| Compound | Symmetry | Case | Method | Remark | Result |
|---|---|---|---|---|---|
| MFM capacitor at V = 0 (film: Pca21 Hf₀.₅Zr₀.₅O₂ (001), both electrodes: Mo (110)) | - | 8 cation planes thick, ordered alloy, bcc Mo strained to fit the film, abrupt single-domain model, polarization counted from cubic fluorite, with 1/6 O removed for each outermost cation at its top interface, polarized away from the top interface | RPBE on r2SCAN+rVV10 geometries | not checked against measurements | normal component of the electric field within the film (negative if directed against the polarisation) -0.6 MV/cm |
| bixbyite O₃Y₂ | - | V_Y–Si_Y center, charge -1, spin 1/2, on the Y site with 6 O at a mean 2.28 Å and the Y site with 6 O at a mean 2.28 Å, about C1 symmetry, nucleus: Y with 6 O at 2.19 to 2.53 Å, 2.19 Å from the atom with the most spin | PBEsol on HSE06 geometries | this charge is never the stable one | Voronoi atomic spin population ρ -0.014 electrons |
| gas-phase ligand exchange WH2Cp2 + SiH3N(CH3)2 → WH(N(CH3)2)Cp2 + SiH4 | - | - | transition-state theory with Eckart tunneling on PBE0-D3(BJ)//ωB97X-D3(BJ) | not checked against measurements; part of the path wasn't followed, so the barrier may be higher | log10 k at 100 °C (high-pressure limit, k in cm³ molecule⁻¹ s⁻¹) -48.4; log10 k at 200 °C (high-pressure limit, k in cm³ molecule⁻¹ s⁻¹) -41.7; log10 k at 300 °C (high-pressure limit, k in cm³ molecule⁻¹ s⁻¹) -37.2; log10 k at 400 °C (high-pressure limit, k in cm³ molecule⁻¹ s⁻¹) -34.0 |
| Pd3Si-terminated Fe2P-type Pd2Si(0001) / 7.4 F atoms per nm² / Pd3Si2-terminated Fe2P-type Pd2Si(0001) junction | - | layers from bottom to top, close-packed rows in parallel, the two leads related by a twin | r²SCAN | an idealized interface; a lower structure may exist | net charge per unit area of the F from Bader analysis -6.5 e/nm² |
| diamond-cubic Ge | Fd-3m | S on Ge's site next to Sn on Ge's site, net spin 0 μB at charge +2 and 1 μB at charge +1 | HSE06 | such values missed their lab check | full width at half maximum of the emission band at 0 K for electron capture at charge +2 0.05 eV; emission FWHM at 0 K for hole capture in charge state +1 0.06 eV |
| α-cristobalite SiO2(101) with 4.9 single silanols per nm² | - | N atom (in CH5GaN; bonded to 2 H and Ga; accepting an H bond from O) of the adsorbed product of the step O-GaMe2* + NH3 → O-GaMe(NH2)* + CH4 (earlier: GaMe3 binds at O-H and loses Me as CH4), coverage 0.61 per nm² | HSE06 ΔSCF on r2SCAN+rVV10 geometries | not checked against measurements; the product may have lower forms | nitrogen 1s core-electron binding energy shift (ΔCEBE) from N bonded to 3 H in gaseous NH₃ -1.03 eV |
| pristine (001) facet of m-HfO₂ | - | C atom (in C5HF6O2; bonded to O and 2 C) of reacted hexafluoroacetylacetone (enol) (split into C5HF6O2 (on Hf and O) and H (on O)), at a coverage of 0.95/nm² | r2SCAN on r2SCAN+rVV10 geometries | the surface is metastable, as it has a lower form; other products may be lower | Bader charge on C in the ground state 0.54 e; Q_Bader of C (final state, incl. core-hole charge) -0.49 e; ΔN_Bader of the adsorbate (core-hole state minus ground state, overestimates charge transfer) 0.23 |
| Si(110) surface with all other sites capped by H | - | band of the Si-Cl stretch of Cl bonded to Si (mixed with the motion of the slab's own bonds; 3 modes per cell) at the reacting site after the step SiH2Cl2(g) → SiH2Cl* + Cl* (at two bonded surface atoms (bare Si and bare Si)), supercell cross-section 1.3 nm² | r2SCAN+rVV10 | the product may have lower forms | intensity-weighted band center in the harmonic approximation 533 cm⁻¹; harmonic wavenumber after deuteration (H → D) 526 cm⁻¹ |
| alpha-GaN | - | O_N–Fe_Ga center, charge +1, spin 5/2, about Cs symmetry, nucleus: Fe with 3 N at 1.94 Å and 1 O at 2.03 Å, part of the defect and with the most spin | PBEsol on HSE06 geometries | transition-metal guests' couplings missed their lab check; the orbital term is left out, and may be large | isotropic component of the ⁵⁷Fe A tensor -9.45 MHz; axial component T of the ⁵⁷Fe hyperfine tensor (A∥ = a_iso + 2T) -0.06 MHz |
| O atom in an interstitial position near the boundary between orthorhombic Hf₀.₅Zr₀.₅O₂(100) and amorphous SiO₂ | - | 5.6 Å into the orthorhombic Hf0.5Zr0.5O2 from interface 2, bonded to 2 Hf + 1 O at charge 0, bonded to 2 Hf + 1 Zr at charge -2 | HSE06 | one site in one model; a metastable level; this method missed its lab check; includes rebonding | ε_vert(-1 → 0) − E_VBM(orthorhombic Hf₀.₅Zr₀.₅O₂) 0.20 eV; Franck-Condon shift in the final state of the -1 → 0 charge transition 2.68 eV; ΔQ (0/-1) 4.3 amu^½ Å |
| amorphous Ga-Zn-O with Ga:Zn = 5:1 | - | Ga atom (bonded to 5 O; 3.93 Å from the defect) at an O vacancy (charge +2; the missing O was bonded to 3 Ga; nearest metals Ga at 1.8 Å, Ga at 1.9 Å, Ga at 2.6 Å, Ga at 3.2 Å and Ga at 3.3 Å) | r²SCAN | not checked against measurements; a learned potential made the glass; includes a lasting rearrangement of the glass; without the cell's charged background, about 0.2 eV higher per unit of positive charge; with the core hole its sign may differ | initial-state gallium 1s core-electron binding energy minus its mean value in the film without defects 0.35 eV; initial-state Ga 1s core-level binding energy shift relative to the same atom in the defect-free structure 0.32 eV |
| clean (110) surface of GaAs | - | C atom (bonded to 3 H and Al; one of 2 alike) of intact adsorbed AlMe2(OiPr), at a coverage of 0.74/nm² | r2SCAN ΔSCF on r2SCAN+rVV10 geometries | its lab check passed, but had no case like this | C 1s core-level binding energy (CLBE, from the surface's pre-adsorption vacuum level, aligned to one measured peak) 288.22 eV |
| alpha-Al₂O₃ | - | Zr_Al–C_O center, charge 0, spin 1/2, about C1 symmetry, nucleus: O with 4 Al at 1.85 to 2.01 Å, 2.66 Å from the atom with the most spin | PBEsol on HSE06 geometries | - | ¹⁷O isotropic hyperfine coupling constant -13.5 MHz; anisotropic ¹⁷O hyperfine coupling constant b (A∥ = a + 2b) -6.89 MHz; eQV_zz/h at the ¹⁷O nucleus 2.41 MHz; Voronoi atomic spin population ρ 0.043 electrons |
| reaction Cu(CF3C(O)CC(CF3)O)(cod)* → Cu(cod)* + CF3C(O)CC(CF3)O* on Al-terminated θ-CuAl2(001) | - | cod: 1,5-cyclooctadiene | harmonic transition-state theory on rev-vdW-DF2 | this method missed its lab check on barriers | log₁₀ of the forward rate constant kf (s⁻¹) at 200 °C 11.0; log₁₀ of the forward rate constant kf (s⁻¹) at 300 °C 11.3; log₁₀ of the forward rate constant kf (s⁻¹) at 400 °C 11.5; log10 of the site-normalized backward rate constant in s⁻¹ at unit coverages, 300 °C 4.9 |
| elementary step cyclo[C(CH₃)(NCH₃)N(CH₃)Si]* → SiN(C(CH₃)(NCH₃))(CH₃)* on the Ni(111) surface | - | - | harmonic transition-state theory on optB88-vdW//rev-vdW-DF2 | the same calculation in rev-vdW-DF2 missed its lab check on barriers; a bond is so stretched that an adsorbate may be little more than its pieces; the saddle has no imaginary mode on a rigid slab | log₁₀ of the forward rate constant kf (s⁻¹) at 200 °C 12.1; log₁₀ of the forward rate constant kf (s⁻¹) at 300 °C 12.2; log₁₀ of the forward rate constant kf (s⁻¹) at 400 °C 12.2 |
| the reaction chd* → cyclo[CH2CHCHCHCHCH]* + H* on Si/Ti-terminated C54-TiSi2(131) (axes a < b < c) | - | chd: 1,3-cyclohexadiene | rev-vdW-DF2 | this method missed its lab check | activation energy (Ea) relative to the adsorbed reactant state 0.54 eV; transition-state energy referenced to the vapor-phase reactant -1.28 eV |
| β-Ga₂O₃ | - | Cl_O–C_O center, charge 0, spin 1/2, on the O site with 3 Ga at a mean 1.91 Å and the O site with 4 Ga at a mean 2.01 Å, about Cs symmetry, nucleus: Ga with 5 O at 1.91 to 2.09 Å and 1 C at 2.19 Å, 2.19 Å from the atom with the most spin | HSE06 | this charge is never the stable one; the isotropic part lacks core polarization | isotropic hf interaction constant a of ⁶⁹Ga 364 MHz; b(⁶⁹Ga) (axial hf term, A∥ = a + 2b) 34.9 MHz |
| cubic rocksalt (B1) AlN with calcium and germanium substituting 25% and 25% of the cations, respectively | - | cell and ions relaxed to zero stress, single Al₂₄Ca₁₂Ge₁₂N₄₈ SQS cell | r2SCAN+rVV10 | - | cell volume divided by the number of cation sites 20.94 Å^3 |
| regular Ge-Ge bond near the GeO₂/Ge(001) interface (model 2) | - | 0.0 Å into the Ge from interface 1, at a site bonded to 3 Ge + 1 O, Fermi level at the VBM of Ge | r²SCAN | one site in one model; not checked against measurements | formation energy referenced to the neutral as-built site, charge state 0 0.00 eV |
| amorphous In-Ga-O with In:Ga = 2:1 | - | O atom (bonded to 2 In and 1 Ga; 3.50 Å from the defect) at an O vacancy holding two H (charge 0; as two H on metals; the missing O was bonded to 4 In; nearest metals In at 2.2 Å, In at 2.2 Å, In at 2.3 Å, In at 2.4 Å and Ga at 3.7 Å) | HSE06 on r2SCAN geometries | such values missed their lab check; a learned potential made the glass | ¹⁷O quadrupole coupling C_Q (eQV_zz/h) 5.85 MHz |
| Be/Ge co-substituted wurtzite GaN with cation-site fractions of 8.33% Be and 8.33% Ge | - | 0 GPa, one Ga₄₀Be₄Ge₄N₄₈ quasirandom supercell, lowest of the unconstrained ferroelectric switching paths found, 48 formula units | r2SCAN+rVV10 | - | cell volume per cation at the saddle point 22.49 Å^3; c/a (TS) 1.650; theoretical Eg (at the transition state) 2.11 eV |
| the reaction Si2H6* → SiH3SiH2* + H* on Ru/Si-terminated CsCl-type RuSi(110) precovered with 13.4 O per nm² | - | 0.97 nm² cell | RPBE//rev-vdW-DF2 | the layer has a lower arrangement that the search missed; the saddle has no imaginary mode on a rigid slab; the surface itself rearranges; may include a further rebuilding of the surface; any barrier to entering the layer is left out; DFT didn't follow the whole path | transition-state energy referenced to the vapor-phase reactant 0.85 eV |
| Hf₀.₅Zr₀.₅O₂ in the antipolar Pbca structure, dual-substituted on the cation sublattice with 6.25% Sr and 12.5% Nb | - | cell and ions relaxed to zero stress, single Hf₁₃Zr₁₃Nb₄Sr₂O₆₄ SQS cell | PBEsol | not checked against measurements | theoretical Eg (counting any defect levels) 2.60 eV |
| NH₂/NH-terminated β-Si₃N₄(0001) (6.0 NH₂ nm⁻², 6.0 NH nm⁻²) | - | reaction N-WCl4* + N2H4 → N-WCl3(NHNH2)* + HCl (co-reactant's ligand exchange; following N-H* + WCl5 → N-WCl4* + HCl; the grafted W is bonded to one N of the surface; one surface proton has also moved), periodic surface cell, 1.50 nm² | rev-vdW-DF2//r2SCAN+rVV10 | r2SCAN+rVV10 missed its lab check on barriers; a lower path may exist | Ea from the adsorbed state 1.14 eV; transition-state energy relative to the separated reactants 0.16 eV; barrier for the back reaction out of an intermediate 0.93 eV; energetic span δE, max(Ej − Ei) with state j after state i, desorption included 1.54 eV |